DFT results

## isolated N adatom on Ag(100)
r2SCAN+rVV10 results
distance to the nearest Ag atom (at its lowest site): 2.16 Å
height above the clean surface's outermost atom (at its lowest site): 0.36 Å
Bader charge (at its lowest site): -1.01 e
magnitude of its Hirshfeld spin moment (at its lowest site): 0.00 μB